Computed values

| Crystal | Space group | expt. | Functional | Isotropic Poisson ratio (VRH) | Polycrystalline longitudinal elastic wave velocity v$_{l}$ [km s⁻¹] | Shear sound speed (polycrystalline) [km s⁻¹] | Elastic-constant Debye temperature T$_{D}$ [K] |
|---|---|---|---|---|---|---|---|
| Cs$_{2}$SiF$_{6}$ | Fm$\bar{3}$m, no. 225 | - | DFT-PBE | 0.332 | 2.596 | 1.301 | 158.3 |
| ordered BaTe$_{0.25}$Se$_{0.75}$ | Pm$\bar{3}$m, no. 221 | - | DFT-PBEsol | 0.258 | 3.596 | 2.052 | 203.3 |
| TiNbCl6 | Fm-3m | - | RPBE | 0.278 | 5.720 | 3.174 | 343.7 |
| CaO | - | Poisson's ratio 0.212 (rock salt, 298 K, Hill average of single-crystal constants, ultrasonic pulse), longitudinal speed of sound 8.211 km/s (rock salt, 298 K, Hill average of single-crystal constants, pulse ultrasonics), transverse speed of sound 4.92 km/s (rock salt, 298 K, Hill average of single-crystal constants, ultrasonic pulse), Debye temperature 674.4 K (rock salt, 298 K, from elastic constants, Hill average, pulse ultrasonics) | rSCAN | 0.219 | 8.219 | 4.930 | 677.2 |